DFT results

## InAlBAs3 in P3m1, ordered, space group P3m1, 50% unlike pairs
GGA-PBEsol results
formation energy: 0.0 eV per atom

## C10H8Br2F2N2Pd in P-1, external pressure of 1 GPa
LDA results
electron effective mass: 1.71 m_e